When P63/mmc Co(10-10) on Fm-3m SrO(100) is calculated with r²SCAN+rVV10 with HSE06 band edges (remark: this method failed a lab check: a barrier's change between two metals on one substrate), the barrier height Φ_Bn is 2.11 eV and the barrier height Φ_Bp is 2.66 eV.
We ran r²SCAN+rVV10 with HSE06 band edges on SnS monolayer contacted by TiS2 (remark: this method failed a lab check: a barrier's change between two contacts, against spectra) and found that its barrier height Φ_Bn is 1.91 eV and its barrier height Φ_Bp is 0.230 eV.
When Fm-3m LaMg3(100) on P63/mmc BN(0001), fit 2 is calculated with r²SCAN+rVV10 with HSE06 band edges (remark: this method failed a lab check: a barrier's change between two metals on one substrate), the barrier height Φ_Bn is 1.12 eV and the barrier height Φ_Bp is 4.40 eV.
When Pnma SrRuO3(100) on Pnma GdScO3(100) is calculated with r²SCAN+rVV10 with HSE06 band edges (remark: this method failed a lab check: a barrier's change between two metals on one substrate; 4f levels left out), the barrier height Φ_Bn is 3.62 eV and the barrier height Φ_Bp is 2.66 eV.
When I41md TaAs(101) on Fm-3m CdF2(111), fit 2 is calculated with r²SCAN+rVV10 with HSE06 band edges (remark: this method failed a lab check: a barrier's change between two metals on one substrate), the barrier height Φ_Bn is 0.345 eV and the barrier height Φ_Bp is 4.88 eV.
We ran r²SCAN+rVV10 with HSE06 band edges on Im-3m W(110) on I41/amd TaBO4(110) (remark: this method failed a lab check: a barrier's change between two metals on one substrate) and found that its barrier height Φ_Bn is 1.11 eV and its barrier height Φ_Bp is 4.18 eV.
When a film of Bi on Si(001) is calculated with r²SCAN with HSE06 band edges, the barrier height Φ_Bn is 0.581 eV and the barrier height Φ_Bp is 0.538 eV.
When GaN with an amorphous P0.7Hf0.3O2.35 overlayer is calculated with r²SCAN with hybrid band edges (remark: a learned potential made the glass; this method failed a lab check: barrier for electrons), the conduction band offset (CBO, P0.7Hf0.3O2.35 minus GaN) is 3.94 eV.
When Fm-3m Ca(110) on F-43m SiGe(110) is calculated with r²SCAN+rVV10 with HSE06 band edges (remark: this method failed a lab check: a barrier's change between two metals on one substrate), the barrier height Φ_Bn is 0.522 eV and the barrier height Φ_Bp is 0.486 eV.
When Cr(110) bonded to Ta2O5(100) is calculated with r²SCAN+rVV10 with HSE06 band edges, the barrier height Φ_Bn is 0.930 eV.
We ran r²SCAN+rVV10 with HSE06 band edges on Rh(001) bonded to LaGaO3(120) and found that its barrier height Φ_Bn is 2.56 eV.
We ran r²SCAN+rVV10 with HSE06 band edges on I4/mmm In(110) on I-42d MgSiAs2(101), fit 2 (remark: this method failed a lab check: a barrier's change between two metals on one substrate) and found that its barrier height Φ_Bn is 0.833 eV and its barrier height Φ_Bp is 0.924 eV.